First-principles data

| Crystal | Space group | Case | Method | Remark | Mean phonon-defect scattering rate (2 THz) [ns⁻¹] | Mean phonon-defect scattering rate (3 THz) [ns⁻¹] | Mean phonon-defect scattering rate (4 THz) [ns⁻¹] | Mean phonon-defect scattering rate (6 THz) [ns⁻¹] | Mean phonon-defect scattering rate (8 THz) [ns⁻¹] | Mean phonon-defect scattering rate (12 THz) [ns⁻¹] |
|---|---|---|---|---|---|---|---|---|---|---|
| 4H-SiC | P63mc | W replacing Si, 4H polytype, quasi-cubic (k) Si site, charge +1, 1 unpaired electron, no free-carrier scattering, 1e20 defects/cm³ | PBEsol (partly with r2SCAN force constants) + T-matrix and Boltzmann transport | the same calculation in r2SCAN missed its lab check on dopants that give free carriers; the defect's scattering is probably a little low; leaves out scattering by the defect's spin or reorientation; rough, as its electronic state depends on the k-points; the force constants are rough; sensitive to a small gap between the defect's levels | 340 | 150 | 390 | 170 | 100 | 98 |